Calculations on gaseous LaI3⁺ (doublet, rearranged, cation of: lanthanum triiodide) with ωB97X-D3(BJ) yield a shortest La–I interatomic distance of 2.813 Å.